We ran r²SCAN on Ge substituting for C (site 6 of 6) in Ta2NbSi3C6 (P3m1) (1 in 24) and found that its energy of substitution is 3.01 eV. When a Sn(Te) center (next to 1 Ti and 2 Zr) in ZrTiTe₄ (P2/m) (1 of 16 replaced) is calculated with rVV10, the energy of substitution is 1.72 eV. We ran BLYP on a S(P) center in BaPd₂P₄ (I4/mmm) (1 of 16 replaced) (remark: doubtful: it includes the strain energy of another functional's geometry) and found that its energy of substitution is 0.50 eV. We ran r²SCAN on a N(O) center (site 1 of 2) in Li₂H₄O₂BrI (Pmm2) (1 of 8 replaced) and found that its energy of substitution is 4.37 eV.